Formula & Space group & Method & Result \\
\hline
SrPd2SnAs & P4/nmm & r²SCAN & Sr 4d partial density of states at the Fermi level per eV per Sr atom 0.34; Pd 4d partial density of states at the Fermi level per eV per Pd atom 0.30; Sn 5s partial density of states at the Fermi level per eV per Sn atom 0.054; Sn 5p partial density of states at the Fermi level per eV per Sn atom 0.65; As 4s partial density of states at the Fermi level per eV per As atom 0.063; As 4p partial density of states at the Fermi level per eV per As atom 0.46 \\
Nb6WRh & Pm-3 & r²SCAN & Nb 4d partial density of states at the Fermi level per eV per Nb atom 0.76; W 5d partial density of states at the Fermi level per eV per W atom 0.81; Rh 4d partial density of states at the Fermi level per eV per Rh atom 0.36 \\
RuTl2Na3O6 & C2/m, monoclinic & r²SCAN & Tl 6s partial density of states at the Fermi level per eV per Tl atom 0.036; Tl 6p partial density of states at the Fermi level per eV per Tl atom 0.042; Ru 4d partial density of states at the Fermi level per eV per Ru atom 1.64; O 2p partial density of states at the Fermi level per eV per O atom 0.11 \\
MoP4 & C2/c & r²SCAN & Mo 4d partial density of states at the Fermi level per eV per Mo atom 0.16; P 3p partial density of states at the Fermi level per eV per P atom 0.023 \\
Y2Nb3Ge4 & Pnma & r²SCAN & Y 4d partial density of states at the Fermi level per eV per Y atom 0.25; Nb 4d partial density of states at the Fermi level per eV per Nb atom 0.65; Ge 4s partial density of states at the Fermi level per eV per Ge atom 0.005; Ge 4p partial density of states at the Fermi level per eV per Ge atom 0.096 \\
IrFeKP2 & I-4m2, tetragonal & r²SCAN & Fe 3d partial density of states at the Fermi level per eV per Fe atom 0.11; Ir 5d partial density of states at the Fermi level per eV per Ir atom 0.054; P 3p partial density of states at the Fermi level per eV per P atom 0.026 \\
ZnTi4GeC2 & P-6m2, hexagonal & r²SCAN & Ti 3d partial density of states at the Fermi level per eV per Ti atom 0.63; Zn 3d partial density of states at the Fermi level per eV per Zn atom 0.013; Ge 4s partial density of states at the Fermi level per eV per Ge atom 0.008; Ge 4p partial density of states at the Fermi level per eV per Ge atom 0.091; C 2p partial density of states at the Fermi level per eV per C atom 0.042 \\
Zn9Pt4Y11 & Cmmm, orthorhombic & r²SCAN & Y 4d partial density of states at the Fermi level per eV per Y atom 0.93; Pt 5d partial density of states at the Fermi level per eV per Pt atom 0.14; Zn 3d partial density of states at the Fermi level per eV per Zn atom 0.011 \\